When PbZn3TeS3 in Pm is calculated with r2SCAN+SOC, the V/N is 24.3 Å³/atom.

When ZrSn6 in Fm-3m is calculated with MACE-MPA-0 (machine-learned potential), the VRH shear modulus G is 8.92 GPa, the aggregate Young's modulus Y (VRH) is 25.57 GPa, the C11 is 65.96 GPa, the C12 is 62.17 GPa, the C44 is 21.51 GPa and the Poisson's ratio (Hill) is 0.433.

When RbLiGa2S4 in I-4 (biaxial ε∥ = +2%, (100) plane) is calculated with HSE06, the calculated bandgap energy is 3.43 eV.

We ran revTPSS on CaNi3In2 in P6/mmm and found that its mean density of states in a window of roughly ±0.2 eV centred on EF is 0.426 states/eV per atom.

We ran HSE06 on Nb2FeMn in Fm-3m (remark: doubtful) and found that its lowest Γ-point phonon frequency excluding acoustic modes (imaginary reported as negative) is 155.5 cm^-1.

When MgIrGa in I4mm is calculated with PET-OMat-S (machine-learned potential), the lowest Γ-point phonon frequency excluding acoustic modes (imaginary reported as negative) is 158.9 cm^-1.

We ran LDA on Ba2Zn2SiSn in P-6m2 and found that its formation energy per atom is -0.46 eV/atom.

When Fe2Co in I4/mmm (at 8 GPa) is calculated with MEAM (force field) (remark: without LO-TO splitting), the highest phonon wavenumber at q = 0 (without LO–TO splitting) is 307 cm^-1.

When LiNaSO4 in I-4 is calculated with r²SCAN, the electron band mass is 0.60 mₑ.

When Sr2PtH4 in I4/mmm (biaxial ε∥ = -1%, (001) plane) is calculated with SevenNet-l3i5 (machine-learned potential), the strain energy is 0.829 meV per atom and the mean in-plane stress (negative in compression) is -0.901 GPa.

We ran PBEsol on Ba3OS2 in P-3m1 (uniaxial strain ε = +0.8% along [1-100]) and found that its calculated bandgap energy is 1.94 eV.

We ran HSE06 on MgLa2HfO6 in R-3 and found that its calculated bandgap energy is 6.27 eV.

When RuTeF in P3m1 is calculated with r2SCAN+rVV10, the net magnetization is 0.33 μ_B/atom.

We ran AM05 on FeGe2 in I4/mcm (at 9 GPa) and found that its net magnetization is 0.34 μ_B/atom.

When Mn3Co4Si in I4/mmm is calculated with PET-OMat-S (machine-learned potential), the V/N is 11.4 Å³/atom.

When RhPdZn2 in P4/mmm is calculated with PBEsol, the C33 is 244.4 GPa, the C44 is 108.1 GPa, the direction-averaged ωp is 5.484 eV, the ab-plane unscreened plasma frequency is 5.598 eV, the c-axis Drude plasma frequency is 5.249 eV and the mean ρ0 × λ over crystal directions is 14.43 10⁻¹⁶ Ω m².

We ran rMS-RPBEl on InAl2NAs2 in P3m1 and found that its V/N is 20.7 Å³/atom.

We ran SCAN on Mg3Y3PdSi2 in P-62m and found that its mean density of states in a window of roughly ±0.2 eV centred on EF is 0.350 states/eV per atom.

When Hf2Zr2CN3 in P4/mmm is calculated with LDA (remark: doubtful: it includes the strain energy of another functional's geometry), the formation energy per atom is -1.95 eV/atom.

We ran rev-vdW-DF2 on PtZrSe3Te in P3m1 and found that its incompressibility is 37 GPa.

We ran r2SCAN+rVV10 on Co2P2SeS in P21 and found that its excess enthalpy over a mechanical mixture of P213 CoPS and P213 CoPSe is 14.82 meV per atom.

We ran HSE06 on CrAl2ScN in P4/mmm (remark: doubtful: it relaxed to a cell whose proportions differ from the given one's by over 8%) and found that its calculated bandgap energy is 0.00 eV.

When LaSeCl in Pmmn is calculated with r2SCAN+D3(BJ) (remark: without LO-TO splitting), the highest phonon wavenumber at q = 0 (without LO–TO splitting) is 202 cm^-1.

We ran PET-MAD-S 1.6 (machine-learned potential) on Ca3SnF2 in Cmcm (biaxial ε∥ = +1.6%, (001) plane) and found that its strain energy is 3.051 meV per atom and its mean in-plane stress (negative in compression) is 1.297 GPa.